HSE06 hybrid DFT predicts that B on C's site next to B on C's site in 4H-SiC [P63mc] (4H polytype, charge +1, spin 1/2, on the quasi-cubic site of C and the quasi-cubic site of C, about C1 symmetry, nucleus: Si with 3 C at 1.88 to 1.89 Å and 1 B at 1.97 Å, 1.97 Å from the atom with the most spin) (remark: probably depends on the cell's size) has a Voronoi atomic spin population ρ of 0.026 electrons, a PAW-sphere s spin population of the atom of -0.001 electrons, an atomic p spin population ρp (PAW sphere) of 0.016 electrons and an integrated d spin density inside the atomic PAW sphere of 0.009 electrons.